First-principles data

## NbW3S4Se4, isolated sheet
r²SCAN results
E_vac − E_F: 5.6 eV

## Rb3B2Ta3O12 (P-62m)
PBEsol results
m_e*: 0.53 m0